Calculated properties

InGa2AsSb2 (space group P3m1), neutral Sb interstitial, 24-atom cell | PBEsol | largest shift of a host atom 2.122 Å
CsRbCd2F6 (space group Fm-3m) | LDA (remark: doubtful: it includes the strain energy of another functional's geometry) | energy of mixing from CsCdF3 and RbCdF3 in the Pm-3m structure 1.047 meV/atom
B1 rubidium fluoride(001) surface, 11.5-Å-thick slab | HSE06 | computed smallest direct gap 6.515 eV [experimental value: bulk RbF (rock salt, Fm-3m): band gap = 10.3 eV (mostly low-temperature values)]
SnSiO₄ (space group Cmmm, no. 65), neutral O vacancy defect (VO) (4-fold site), 24 atoms per supercell, pure elements as reference | SevenNet-l3i5 (machine-learned potential) | formation energy 3.20 eV
Hf₃C₂N (space group Immm, no. 71) | PBEsol | density of states within about 0.4 eV of the Fermi level 0.187 states/eV per atom
cubic cadmium telluride | PBEsol | lattice constant a 6.502 Å | density 5.800 g/cm³ | mean distance to the nearest neighbour 2.815 Å | shortest distance between two atoms 2.815 Å [experimental value: a = 6.477 Å (cubic), density = 5.84 g/cm³]
Ba-122 (Ba-122), Fe-site Co (CoFe), with 10% cobalt | PBEsol | density of states within about 0.4 eV of the Fermi level 0.754 states/eV per atom
ZrSiS (zirconium silicon sulfide) (space group P4/nmm, no. 129), neutral Zr vacancy defect (VZr), 24 atoms per supercell, pure elements as reference | revPBE (remark: doubtful: it includes the strain energy of another functional's geometry) | formation energy 4.17 eV